Simulation summary

Compound; Case; Functional; Remark; Result
ErAu2 contact to 6H-SiC(0001); -; r2SCAN meta-GGA; -; interface energy per unit area 1.88 J/m2
crystalline TiAlC2/amorphous HfO2, with 2 O/nm² at the interface; -; r2SCAN with HSE06 band edges; "a learned potential made the glass; doubtful"; Schottky barrier height for holes 4.535 eV
BaxCa1−xGeO3 (x = 0.5)/NaNbO3 heterostructure (substrate: Ba0.5Ca0.5GeO3(001)); -; a dielectric-dependent hybrid+SOC; -; "valence-band edge of Ba0.5Ca0.5GeO3 above that of NaNbO3 0.179 eV; calculated band gap Eg of Ba0.5Ca0.5GeO3 2.394 eV; calculated band gap Eg of NaNbO3 3.537 eV"
Pt3Sr/amorphous HfO2; -; r2SCAN meta-GGA; a learned potential made the glass; "Φm of the separated electrode 2.601 eV; unrelaxed work of separation 2.234 J/m2"
WN(10-10) (P-6m2)/HfSe3(001) (P2_1/m); -; r2SCAN+rVV10 with HSE06 band edges; this method failed a lab check: a barrier's change between two metals on one substrate; "Schottky barrier height for electrons 0.34 eV; Schottky barrier height for holes 0.49 eV"
Ti3Al(0001) (P6_3/mmc)/ZnO2H2(010) (P2_12_12_1); -; r2SCAN+rVV10; -; "minimum distance across the interface d_min 1.88 Å; interfacial dipole shift 0.49 eV"
substitutional Zr on the Co site at the CoSi2(001)/Si(001) interface (7-fold model); 0.84 × 10¹⁴ atoms per square centimeter; r2SCAN meta-GGA; "another sort of site lies lower; an idealized interface; this method failed its lab check"; electron barrier change due to interface doping, ΦBn(doped) − ΦBn(clean) -0.15 eV
MgGeP2(001) (I-42d)/Si(100) (Fd-3m), coincidence cell 3; -; r2SCAN+rVV10; -; "ideal work of separation 1.76 J/m2; closest atomic contact across the interface 2.18 Å; potential step due to the interface dipole -0.05 eV"
CuAu(101) on Ru-ended RuSi(111) (caesium chloride structure); -; r2SCAN+rVV10; -; "work of separation W_sep 2.74 J/m2; work of adhesion (limited to the metal's work of cohesion) 2.74 J/m2; contact angle θ 18 deg; interlayer distance at the interface 1.97 Å"
amorphous PrO1.29N0.14/4H-SiC insulator-semiconductor interface; -; r2SCAN with hybrid band edges; "a learned potential made the glass; this method failed a lab check: barrier for electrons; 4f levels left out"; electron tunneling barrier -0.341 eV
CuAlTe2(110) (I-42d)/CdS(110) (F-43m) heterojunction; -; r2SCAN+rVV10 with HSE06 band edges; -; "valence-band edge of CuAlTe2 above that of CdS 1.48 eV; conduction-band edge of CuAlTe2 above that of CdS 1.48 eV"
ScRh3(110) (Pm-3m)/Sb2S3(100) (Pnma); -; r2SCAN+rVV10; this method failed a lab check: work of separation; work of separation W_sep 2.64 J/m2
IrO2(110) (P4_2/mnm)/Sb(0001) (R-3m); -; r2SCAN+rVV10; -; "work of separation W_sep 1.38 J/m2; minimum distance across the interface d_min 2.01 Å; contact potential difference 1.76 eV"
amorphous Si0.6Ca0.4O1.6 on GaP; -; r2SCAN with hybrid band edges; "a learned potential made the glass; this method failed its lab check"; "electron tunneling barrier 2.40 eV; hole tunneling barrier 3.248 eV"
β-(AlxGa1−x)2O3 (x = 0.25)/β-Al1.25In0.5Ga0.25O3 heterostructure (substrate: β-Al0.75Ga1.25O3(001)); -; a dielectric-dependent hybrid+SOC; this method failed a lab check: barrier for holes; valence-band edge of β-Al0.5Ga1.5O3 above that of β-Al1.25In0.5Ga0.25O3 -0.017 eV
Ca5Si3 contact to AlGaAs2(001); -; r2SCAN meta-GGA; -; interface energy per unit area -0.99 J/m2
crystalline MoZrN2 on amorphous HfSiO4 with 2 O/nm² between them; -; r2SCAN with HSE06 band edges; "a learned potential made the glass; doubtful"; Schottky barrier height for holes 4.099 eV
substitutional Y on the Co site at the CoSi2(001)/Si(001) interface with a half-filled Co layer; 1.69 × 10¹⁴ atoms per square centimeter; HSE06 hybrid DFT; "another sort of site lies lower; a lone dopant may differ; an idealized interface; the same calculation in r2SCAN failed its lab check"; "n-type Schottky barrier ΦBn 0.17 eV; p-type Schottky barrier height 0.99 eV"
Pd3Pb2Te2 homobilayer; -; r2SCAN+rVV10; -; "ideal work of separation 0.568 J/m2; shear stiffness Ks 30.6 GPa/nm; vertical distance between the layers' facing surface atoms 2.279 Å"
Sr(0001) (P6_3/mmc)/ZrCl2(0001) (R3m); -; r2SCAN+rVV10; this method failed a lab check: work of separation; work of separation W_sep 0.39 J/m2
F-43m AlP(100) on I-42d ZnSiAs2(100), fit 3; -; r2SCAN+rVV10 with dielectric-dependent hybrid r2SCAN band edges; not checked against measurements; "valence-band edge of AlP above that of ZnSiAs2 -1.08 eV; conduction-band edge of AlP above that of ZnSiAs2 -0.30 eV"
Ni2Ge contact to CdS(0001); -; r2SCAN meta-GGA; -; interface energy per unit area 1.04 J/m2
Mg2Sn(111) (Fm-3m)/OsAl2(101) (I4/mmm) heterojunction; -; r2SCAN+rVV10 with HSE06 band edges; -; "valence-band edge of Mg2Sn above that of OsAl2 0.06 eV; conduction-band edge of Mg2Sn above that of OsAl2 -0.94 eV"
MoN on α-Ga2O3(0001); -; r2SCAN with HSE06 band edges; this method failed its lab check; "Schottky barrier height for electrons 1.39 eV; Schottky barrier height for holes 3.23 eV"
amorphous MgSiO3 on 4H-SiC; -; dielectric-dependent PBE0; a learned potential made the glass; calculated Eg,ins 7.861 eV
BN(110) (zinc blende structure) covered by Rh(001); -; r2SCAN+rVV10; this method failed its lab check; "work of separation W_sep 2.53 J/m2; work of adhesion (limited to the metal's work of cohesion) 2.53 J/m2; contact angle θ 100 deg"
VB2(10-11) (P6/mmm)/MoO3(100) (Pnma); -; r2SCAN+rVV10; this method failed a lab check: work of separation; work of separation W_sep 1.19 J/m2
WNi4 on ZnSe(001); -; r2SCAN meta-GGA; -; interface energy per unit area 1.53 J/m2
P-3m1 CaCd2Sb2(0001) on I4mm Pb2ZrTiO6(110) [perovskite (100)]; -; r2SCAN+rVV10; -; "work of separation W_sep 0.81 J/m2; minimum distance across the interface d_min 2.32 Å; interfacial dipole shift 0.83 eV"
ZrN(100) (Fm-3m)/LaCuOS(001) (P4/nmm); -; r2SCAN+rVV10; -; "minimum distance across the interface d_min 2.04 Å; interfacial dipole shift -1.45 eV"
P63/mmc Cd(10-10) on P21/c Ca3WO6(001); -; r2SCAN+rVV10; -; "minimum distance across the interface d_min 2.18 Å; interfacial dipole shift 1.94 eV"
Ag3Ta/amorphous HfO2; -; r2SCAN with HSE06 band edges; "a learned potential made the glass; doubtful"; Schottky barrier height for holes 3.975 eV